Computed values

HISS predicts that Pd8SbSe2 (space group C2/m) has a calculated electronic band gap of 0.00 eV.

LDA predicts that ordered In0.75Ga0.25Se (space group No. 8) has a calculated electronic band gap of 0.26 eV.

HSE predicts that Ti2InN (space group No. 194) (remark: doubtful: the k-mesh, or the interpolation on it, may be too coarse) has a DOS near E_F (about ±0.4 eV) of 0.349 states/eV per atom.

PBEsol+D3(BJ) predicts that the neutral Cu interstitial (Cu_i) in BaAlGeF (space group No. 129) (supercell of 32 atoms) (remark: doubtful) has a net μ_spin per cell of 0.004 Bohr magnetons and a highest spin magnetic moment among all atomic sites of 0.000 Bohr magnetons.